formula, space group, case, theory, result
monoclinic BiAsN2F2, C2/c, "2D sheet, 1-layer", PBE+D3(BJ), nearest-neighbor distance averaged over all atoms 1.831 angstrom; distance between the outermost atomic planes 4.734 angstrom; cell length a 5.186 angstrom; unit cell dimension b 5.953 angstrom
monoclinic tellurium trioxide, C2/m, -, PBE+D3(BJ), average nearest-neighbor distance around Te (CN = 6) 1.971 angstrom